DFT results

A neutral Sb antisite on the Ti site (Sb_{Ti}) in tetragonal Sc₂Ti₂BiSb (I4mm) (30-atom simulation cell) was studied in DFT (PBEsol), where its density of states within about 0.4 eV of the Fermi level equals 0.977 states/eV per atom.
TiAgAl2 (I-4m2) was studied in PBEsol+DMFT, where its largest lasting moment of a d shell in the paramagnet equals 0.335 μB, its largest instantaneous moment of a d shell equals 1.710 μB and its mass enhancement of the quasiparticles equals 1.210.